- amorphous 4:1:1 indium-gallium-zinc oxide, In atom (bonded to 5 O and 1 H; to 6 O without the defect; 2.32 Å from the defect) at an O vacancy holding one H (charge +1; as H on metal; the missing O was bonded to 2 In and 2 Ga; nearest metals Ga at 1.8 Å, Ga at 2.0 Å, In at 2.3 Å, In at 2.4 Å and Ga at 3.4 Å): r2SCAN (remark: not checked against measurements; a learned potential made the glass; without the cell's charged background, about 0.2 eV higher per unit of positive charge; with the core hole its sign may differ) In 1s binding energy shift without final-state effects, relative to the In average in the defect-free film 0.09 eV, change in the atom's initial-state In 1s binding energy on introducing the defect 0.43 eV